Calculations on a neutral Mn vacancy in MnB2 (P6/mmm) (24-atom cell) with r2SCAN+rVV10 yield a near-Fermi-level density of states (DOS, window half-width ≈ 0.4 eV) of 0.215 states/eV per atom, a spin polarization near E_F of 19.06 %, a net spin magnetic moment per cell of 3.918 Bohr magnetons and a largest local spin magnetic moment μ_spin of 2.938 Bohr magnetons.